Computed values

Formula  Case  Method  Remark  Transition level above valence band of amorphous InGa3Zn2O8 (+6/+5) [eV]  Transition level above valence band of amorphous InGa3Zn2O8 (+4/0) [eV]
near-interface O vacancy with added NH, for a-HfO2 on a-InGa3Zn2O8  0.2 Å deep in a-HfO2, measured from interface 1  r2SCAN meta-GGA  one site in one model; one charge is only metastable; the glass itself may hold the carrier; the passivant doesn't stay bonded at the defect; includes a wider rearrangement of the stack; the same calculation in HSE06 missed its lab check  0.42  1.77